Ag2CdSiTeS3 (space group Cm), (010) surface / the study of adsorption in HSE06+D4 (starting from r²SCAN+rVV10's structures) / adsorption energy of CO by HSE06+D4 -0.46 eV
(0001)-oriented Au3Rb3Sb2 surface (space group #166) / the study of adsorption in HSE06+D4 (starting from r²SCAN+rVV10's structures) / adsorption energy of CO by HSE06+D4 -0.29 eV
(0001)-oriented Cu3K3As2 surface (space group #166) / the study of adsorption in HSE06+D4 (starting from r²SCAN's structures) / adsorption energy of CO by HSE06+D4 -0.28 eV
(111)-oriented C6H18B10O2 surface (space group #2) / the study of adsorption in HSE06+D4 (starting from r²SCAN+rVV10's structures) / adsorption energy of CO by HSE06+D4 -0.14 eV
(110)-oriented chalcopyrite MgSiAs2 surface / the study of adsorption in HSE06+D4 (starting from r²SCAN's structures) / adsorption energy of CO by HSE06+D4 -0.60 eV
Ag2S (space group Cmcm), (010) surface / the study of adsorption in HSE06+D4 (starting from r²SCAN's structures) / adsorption energy of CO by HSE06+D4 -0.32 eV
(001)-oriented YSb3S6 surface (space group #11) / the study of adsorption in HSE06+D4 (starting from r²SCAN+rVV10's structures) / adsorption energy of CO by HSE06+D4 -0.17 eV
(111)-oriented Ti2Sc2O7 surface (space group #12) / the study of adsorption in HSE06+D4 (starting from r²SCAN's structures) / adsorption energy of CO by HSE06+D4 -0.56 eV
(10-1)-oriented In4HgTe3 surface (space group #13) / the study of adsorption in HSE06+D4 (starting from r²SCAN+rVV10's structures) / adsorption energy of CO by HSE06+D4 -0.17 eV
NaGaTe2 (space group I4/mcm), (110) surface / the study of adsorption in HSE06+D4 (starting from r²SCAN+rVV10's structures) / adsorption energy of CO by HSE06+D4 -0.22 eV
(001)-oriented WV surface (space group #65) / the study of adsorption in HSE06+D4 (starting from r²SCAN's structures) / adsorption energy of CO by HSE06+D4 -3.92 eV
La3Pt2Si3 (space group Cmcm), (001) surface / the study of adsorption in HSE06+D4 (starting from r²SCAN's structures) / adsorption energy of CO by HSE06+D4 -2.551 eV
(100)-oriented Zr6CoCl15 surface (space group #229) / the study of adsorption in HSE06+D4 (starting from r²SCAN+rVV10's structures) / adsorption energy of CO by HSE06+D4 -0.47 eV
(010)-oriented La3B2N5 surface (space group #14) / the study of adsorption in HSE06+D4 (starting from r²SCAN's structures) / adsorption energy of CO by HSE06+D4 -1.47 eV
(110)-oriented Ta2Zn3O8 surface (space group #15) / the study of adsorption in HSE06+D4 (starting from r²SCAN's structures) / adsorption energy of CO by HSE06+D4 -0.62 eV
MgGeP2 (space group I-42d), (110) surface / the study of adsorption in HSE06+D4 (starting from r²SCAN+rVV10's structures) / adsorption energy of CO by HSE06+D4 -0.60 eV